r2SCAN+rVV10 run on P42/nmc tetragonal ZrO₂, Sc on 12.5% of cation sites, compensating O vacancies on 3.12% of O sites, Zr₂₈Sc₄O₆₂ SQS supercell, one configuration, matched to the polar phase's (111) plane at -2% biaxial strain, own lowest-energy orientation finished: Z*(Sc), mean = 3.95 e, Z*(Zr), mean = 5.38 e, Z*(O), mean = -2.68 e
r2SCAN+rVV10 run on Sc/V co-doped tetragonal HfO₂ (P42/nmc) with 3.12% Sc and 3.12% V on the cation sites, relaxed lattice parameters and positions (zero stress), one Hf₃₀ScVO₆₄ SQS, no configurational averaging (remark: the cell is held, and may deform if free) finished: Z*(Sc), mean = 4.03 e, Z*(Hf), mean = 5.29 e, Z*(V), mean = 4.82 e, Z*(O), mean = -2.62 e